1. ZnAl2 (space group Pnma), compare: mixture: LDA calculated Kohn–Sham gap in the local-density approximation (LDA) 0.00 eV
2. Be12Pd (space group I4/mmm, no. 139), compare: mixture: LDA calculated Kohn–Sham gap in the local-density approximation (LDA) 0.00 eV
3. Al2LuSi2 (space group P-3m1, no. 164), compare: mixture: LDA calculated Kohn–Sham gap in the local-density approximation (LDA) 0.00 eV
4. L21 SnNi2Mg, compare: unasked: LDA calculated Kohn–Sham gap in the local-density approximation (LDA) 0.00 eV